Task: estimate the LDA result for a sheet of Sn3Ge2S2Se8 (Cm) (2 layers) (remark: doubtful).
Answer: electron affinity 5.82 eV